Computed values

HSE06 on r²SCAN geometries run on amorphous indium gallium zinc oxide with an atomic ratio of In:Ga:Zn = 2:3:1, O atom (bonded to 3 In and 1 Ga; 2.94 Å from the defect) at interstitial H (charge +1; as a hydroxyl; nearest metals Ga at 2.5 Å, In at 2.6 Å, In at 2.8 Å, In at 2.8 Å and In at 3.1 Å) (remark: such values missed their lab check; a learned potential made the glass; the sign means little, as η is near 1) finished: oxygen-17 quadrupolar coupling C_Q = -2.66 MHz
r2SCAN run on amorphous In-Ga-Zn oxide (In:Ga:Zn = 1:4:1), O atom (bonded to 3 Ga; 2.93 Å from the defect) at an O vacancy (charge +2; the missing O was bonded to 3 Ga; nearest metals Ga at 2.4 Å, Ga at 2.8 Å, Ga at 2.9 Å, Ga at 3.2 Å and Ga at 3.3 Å) (remark: such values missed their lab check; a learned potential made the glass; includes a lasting rearrangement of the glass) finished: oxygen-17 quadrupolar coupling C_Q = 4.74 MHz, EFG tensor asymmetry = 0.39
LAK on r²SCAN geometries run on a-InZnO (In:Zn = 1:2), O atom (bonded to 2 In and 2 Zn; 3.74 Å from the defect) at interstitial H (charge +1; as a hydroxyl; nearest metals Zn at 2.5 Å, In at 2.6 Å, Zn at 2.6 Å, Zn at 2.6 Å and In at 3.0 Å) (remark: such values missed their lab check; a learned potential made the glass; includes a lasting rearrangement of the glass) finished: oxygen-17 quadrupolar coupling C_Q = -2.80 MHz
HSE06 on r²SCAN geometries run on a-GaZnO (Ga:Zn = 2:1), O atom (bonded to 3 Ga; 3.56 Å from the defect) at an O vacancy (charge 0; the missing O was bonded to 3 Ga; nearest metals Ga at 1.4 Å, Ga at 1.6 Å, Ga at 2.0 Å, Zn at 3.4 Å and Ga at 3.5 Å) (remark: such values missed their lab check; a learned potential made the glass) finished: oxygen-17 quadrupolar coupling C_Q = 3.94 MHz